DFT results

r2SCAN+rVV10 gives WB4 (Immm) a density of states within about 0.4 eV of the Fermi level of 0.087 states/eV per atom.
r2SCAN meta-GGA predicts that HfTaTi2O8 (Pmmm) (-0.5% biaxial strain in the (001) plane) has a density of states within about 0.4 eV of the Fermi level of 0.350 states/eV per atom, a spin polarisation near the Fermi level of 51.65 %, a largest spin moment on one atom of 0.473 μB, an energy relative to the unstrained cell of 1.213 meV/atom and a mean in-plane stress, positive in tension of -3.053 GPa.
rev-vdW-DF2 gives HfNb3S8 (P2/m) a density of states within about 0.4 eV of the Fermi level of 0.454 states/eV per atom.
DFT (PBEsol) predicts that Hf3SiNb2N6 (P-3m1) (+1.5% uniaxial strain along [11-20]) has a density of states within about 0.4 eV of the Fermi level of 0.334 states/eV per atom, an energy relative to the unstrained cell of 1.939 meV/atom and a uniaxial stress, positive in tension of 3.720 GPa.
DFT (PBEsol) predicts that CSi5 (P-6m2) (-0.5% biaxial strain in the (0001) plane) has a density of states within about 0.4 eV of the Fermi level of 0.159 states/eV per atom, an energy relative to the unstrained cell of 0.537 meV/atom and a mean in-plane stress, positive in tension of -1.029 GPa.
DFT (PBE) predicts that ScBP2 (Amm2) (on the lattice of ScBAs2) has a density of states within about 0.4 eV of the Fermi level of 0.263 states/eV per atom.
r2SCAN+D3(BJ) predicts that As4SeO (Pc) (at 2 GPa) has a density of states within about 0.4 eV of the Fermi level of 0.298 states/eV per atom.
r2SCAN meta-GGA gives NbMoCSi (Pmn21) a density of states within about 0.4 eV of the Fermi level of 0.529 states/eV per atom and an energy relative to the P3m1 order with 14% unlike pairs of -6.469 meV/atom.
DFT-LDA gives Ga6N3P2As (P3m1) (+2.4% biaxial strain in the (0001) plane, other dimensions held) a density of states within about 0.4 eV of the Fermi level of 0.075 states/eV per atom.
DFT (PBEsol) predicts that skutterudite NiSb3 (on the lattice of RhSb3) has a density of states within about 0.4 eV of the Fermi level of 0.537 states/eV per atom.
DFT (PBE) predicts that Si2TaGeO8 (Pmm2) has a density of states within about 0.4 eV of the Fermi level of 0.165 states/eV per atom.
r2SCAN meta-GGA predicts that Pt4Ni2CuAgAl8 (Imm2) (+2% biaxial strain in the (001) plane) has a density of states within about 0.4 eV of the Fermi level of 0.277 states/eV per atom.
DFT-LDA gives Co2Si-type Ni2Ge (-3% biaxial strain in the (100) plane) a density of states within about 0.4 eV of the Fermi level of 0.435 states/eV per atom.
DFT (PBEsol) gives WMo (R-3m) a density of states within about 0.4 eV of the Fermi level of 0.569 states/eV per atom and an energy relative to the Cmmm order of -1.993 meV/atom.
DFT (PBE) predicts that PbGe3 (P3m1) (on the lattice of SnGe3) has a density of states within about 0.4 eV of the Fermi level of 0.178 states/eV per atom.
LAK gives La3RuAl2O9 (P4/mmm) a density of states within about 0.4 eV of the Fermi level of 0.111 states/eV per atom and a spin polarisation near the Fermi level of -72.71 %.